DFT results

We ran DFT-r2SCAN on the Ga/Ge (111) interface and found that its interface energy per unit area is 0.560 J/m2.
When a RbTbS₂ (101̄4)/AlF₃ (112̄0) stack is calculated with r2SCAN+rVV10, the W_sep is 0.612 J/m2, the d_min (film–substrate) is 2.35 Å and the dipole potential step across the interface is -2.44 eV.
We ran r2SCAN+rVV10 with HSE06 band edges on the ZrNi₃ (101̄0)/cubic GeTe (100) interface (remark: this method failed a lab check: a barrier's change between two metals on one substrate) and found that its n-type Schottky barrier height is 0.396 eV and its p-type Schottky barrier height is -0.115 eV.
We ran r2SCAN+rVV10 on a ZrMo₂O₈ (001)/CuInSe₂ (110) stack and found that its W_sep is 0.627 J/m2, its d_min (film–substrate) is 2.21 Å and its dipole potential step across the interface is 0.113 eV.
When P63mc GaN(11-20) on I-4 Cu2ZnSnS4(001), fit 3 is calculated with r2SCAN+rVV10, the W_sep is 1.55 J/m2, the d_min (film–substrate) is 1.93 Å and the dipole potential step across the interface is 1.16 eV.
When InₓGa₁₋ₓP (x = 0.5)/InₓGa₁₋ₓP (x = 0.875) grown on GaAs(001) is calculated with HSE06 + spin-orbit coupling, the ΔE_c (In₀.₈₇₅Ga₀.₁₂₅P relative to In₀.₅Ga₀.₅P) is -0.305 eV, the ΔE_v (In₀.₅Ga₀.₅P relative to In₀.₈₇₅Ga₀.₁₂₅P) is -0.142 eV, the calculated band gap of In₀.₅Ga₀.₅P is 1.94 eV and the calculated band gap of In₀.₈₇₅Ga₀.₁₂₅P is 1.49 eV.
When a LaMg (100)/Ti₂AlN (0001) stack is calculated with r2SCAN+rVV10, the W_sep is 2.56 J/m2, the d_min (film–substrate) is 2.85 Å and the contact potential V_c is -2.32 eV.
We ran r2SCAN+rVV10 with HSE06 band edges on the WC (101̄0)/Ge₂As₂Te₅ (0001) interface (remark: this method failed a lab check: a barrier's change between two metals on one substrate) and found that its n-type Schottky barrier height is 0.133 eV and its p-type Schottky barrier height is 0.318 eV.